DFT results

With r2SCAN+rVV10 + harmonic transition-state theory on rescaled rev-vdW-DF2 geometries and vibrations, we obtain for inward diffusion of F at the Mo(100) surface (1.3 F atoms/nm², from its most stable site up to 2.15 Å deep to that 2.15 to 4.3 Å deep) (remark: not checked against measurements) a rate constant at 200 °C expressed as log₁₀(k/s⁻¹) of 3.7, a rate constant at 300 °C expressed as log₁₀(k/s⁻¹) of 5.2 and a rate constant at 400 °C expressed as log₁₀(k/s⁻¹) of 6.2.